Ag₂HgSnSSe₃ (Cm, No. 8) was studied in HSE, where its calculated lowest direct bandgap equals 0.452 eV and its harmonic mean of the directional hole effective masses equals 0.177 m₀.
Within GGA-PBEsol, hexagonal close-packed nickel is found to have a total energy with respect to the face-centered cubic phase of 26.43 meV atom⁻¹, an isotropic Poisson ratio (VRH) of 0.327, a polycrystalline P-wave velocity of 6.067 km/s, a transverse wave speed cT in a polycrystalline solid of 3.078 km/s and a Debye temperature derived from elastic moduli of 470.6 K. When Ni (Fm-3m) is measured, the Poisson's ratio is 0.306 (isotropic, unmagnetised), the longitudinal speed of sound is 5.63 km/s (polycrystal, 293 K) and the transverse speed of sound is 3.13 km/s. When Ni (fcc, Fm-3m) is measured, the Debye temperature is 472 K (0 K, from elastic constants).
Within GGA-PBEsol, ordered MgHfSb₀.₅As₀.₅ (Cmcm, No. 63) (-0.5% (001) biaxial strain) is found to have an average volume per atom of 20.9 Å³ per atom.
Within AM05, Ta4NbFe (C2/m) is found to have a calculated Eg of 0.00 eV.
Cu₂SnSTe₂ (P3m1, No. 156) was studied in GGA-PBEsol (remark: without LO-TO splitting), where its top zone-centre optical mode equals 197 cm-1.
Within r²SCAN, scandium titanium indium oxide (Sc₂TiInO₆) (R3, No. 146) (under 2 GPa) is found to have a (V − V0)/V0 of -1.047 %.
Within HSE, Sc₂Ag₂Cu₂CdIn (P4̄m2, No. 115) is found to have an incompressibility of 91 GPa.
Within r²SCAN, Tl₂MnSiS₄ (I4̄2m, No. 121) is found to have an average electron effective mass of 0.32 m₀.
Within r2SCAN+D3(BJ), layered perovskite lanthanum dititanate (P2₁, No. 4) is found to have a minimum optical phonon frequency ω_min at the Γ point (imaginary modes negative) of 37.41 cm-1, a mean high-frequency relative permittivity of 5.197 and a directionally averaged long-wavelength refractive index of 2.280.
LaAlHfO5 (C2/c) was studied in r²SCAN, where its crystallographic density Dx equals 6.723 g cm⁻³, its average nearest-neighbour interatomic distance equals 1.966 angstrom, its cell length a equals 7.406 angstrom, its b equals 8.192 angstrom, its cell parameter along the c axis equals 7.638 angstrom and its angle between the a and c axes of the conventional cell equals 115.2 deg.
mercury(II) cyanamide (R3̄m, No. 166) was studied in PET-OMAD-S (machine-learned potential), where its elastic stiffness constant C11 equals 73.15 GPa, its elastic stiffness constant C12 equals 88.61 GPa, its elastic stiffness constant C13 equals 69.60 GPa, its elastic stiffness constant C33 equals 191.1 GPa and its elastic stiffness constant C44 equals -3.62 GPa.
Within r²SCAN, Y6ScInN8 (P2/m) (-1.5% biaxial strain in the (100) plane) is found to have an average volume per atom of 13.7 Å³ per atom.
intermetallic BaLaPt (P4/nmm, No. 129) (with the lattice vectors of BaCaPt) was studied in r²SCAN, where its calculated Eg equals 0.00 eV.
Within B1WC, GeSeTe (P1, No. 1) is found to have a calculated lowest direct bandgap of 0.880 eV.
Fe2Co (P-3m1) (+1.2% biaxial strain in the (0001) plane) was studied in r²SCAN, where its magnetization M equals 2.46 Bohr magnetons per atom.
Within PET-MAD-S 1.6 (machine-learned potential), HfZr₂S₂Te₃Se (P1, No. 1) (Cm-type order, 31% pairs of dissimilar atoms) (remark: doubtful: it includes the strain energy of another functional's geometry) is found to have an energy per atom referenced to the Cm-ordered phase with 44% unlike pairs of 0.242 meV atom⁻¹.
Hf4CrFe3 (P4/mmm) was studied in r2SCAN-L, where its magnetization M equals 0.18 Bohr magnetons per atom.
plutonium trifluoride (P6₃/mmc, No. 194) (under uniaxial strain of +2.4% in the [112̄0] direction, other dimensions fixed) was studied in GGA-PBEsol, where its average nearest-neighbour interatomic distance equals 2.342 angstrom, its shortest F–neighbor distance in the first coordination shell equals 2.334 angstrom and its largest F–ligand distance in the first coordination shell equals 2.701 angstrom.
intermetallic TiMnCo₆ (P4/mmm, No. 123) was studied in r²SCAN (remark: doubtful), where its heat of formation equals -0.09 eV per atom.
Within DD-r2SCANH, cadmium lanthanum yttrium oxide (Cd₂La₃YO₈) (Amm2, No. 38) is found to have an optical absorption threshold at 10 per micron of 5.420 eV, a reflectance at 589 nm of 13.09 %, a refractive index at 589 nm of 2.134, a 589 nm extinction coefficient of 0.000, a refractive index at 193 nm of 2.816 and a 193 nm extinction coefficient of 0.757.
Within r2SCAN+D3(BJ), carbon dioxide (Pbcn, No. 60) (remark: doubtful) is found to have a harmonic mean of the directional hole effective masses of 3.277 m₀.
Ti3GeN2 (P63/mmc) was studied in WC (remark: doubtful: it includes the strain energy of another functional's geometry), where its heat of formation equals -1.68 eV per atom.
Within HSE, HfGe₃O₈ (P1̄, No. 2) (P1̄-type order, 46% pairs of dissimilar atoms) is found to have a ΔE vs. P2 order of -1.180 meV atom⁻¹.
Within rev-vdW-DF2, Mg2MnCl6 (C2/m) (spins ferromagnetic) is found to have an average volume per atom of 22.1 Å³ per atom.